Computed values

We ran r2SCAN on Mg2Ni3Ga (P63/mmc) and found that its wavelength of the dip in R(λ) is 430 nm and its R at the reflectance dip is 44 %.
We ran HSE06 on PbGe3Br8 (R-3m) and found that its calculated band-gap energy is 3.0 eV.
We ran r2SCAN on SrAu2InAl (P4/nmm) and found that its Bader partial charge averaged over Sr sites is 1.44 e, its Bader partial charge averaged over Au sites is -1.69 e, its Bader partial charge averaged over In sites is 0.25 e and its Bader partial charge averaged over Al sites is 1.68 e.
We ran r2SCAN on La3Mg4Al2 (C2/m) and found that its electron population outside the atomic regions per formula unit is 0.35.
When Ba2Zn3 (R-3m) is calculated with r2SCAN, the density of electronic states at ε_F is 0.85 per eV per atom.
We ran HSE06 on TmYO2(OH)2 (Pm) (remark: 4f levels left out) and found that its calculated smallest valence-to-conduction band separation at the same k-point is 5.81 eV.
We ran r2SCAN shifted to the HSE06 gap on YAc(AsO4)2 (I-4) and found that its refractive index extrapolated to infinite wavelength is 1.86, its electronic part of the relative permittivity (ε_el) is 3.45, its refractive index at a wavelength of 589 nm is 1.88, its optical anisotropy Δn in the long-wavelength limit is 0.022, its refractive-index anisotropy at 589 nm is 0.024 and its reciprocal dispersive power is 55.
When LiSm2IrO6 (P21/c) is calculated with r2SCAN, the energy offset ΔE to the next same-spin valence band is 0.00 eV.
When elpasolite Cs2NaSbCl6 is calculated with r2SCAN+rVV10, the electron effective mass m* is 0.63 m₀.
When BaIr2Al3 (Cmcm) is calculated with r2SCAN, the interband part of Im ε(ω) at a photon energy of 3 eV is 8.2 and the interband part of Im ε(ω) at a photon energy of 5 eV is 8.1.
We ran r2SCAN+U on EuCl2 (Pnma) and found that its average on-site plus induced spin moment μ_s per Eu is 6.98 μB.
When MnPt3 (I4/mmm) is calculated with r2SCAN, the free-carrier plasma frequency is 4.10 eV, the root-mean-square Fermi velocity is 3.00 ×10⁵ m/s, the electrical resistivity times electron MFP is 10.2 ×10⁻¹⁶ Ω m², the min. plasma freq. is 3.57 eV, the largest principal value of ω_p is 4.35 eV and the product of resistivity and electron mean free path along the most favourable axis is 9.17 ×10⁻¹⁶ Ω m².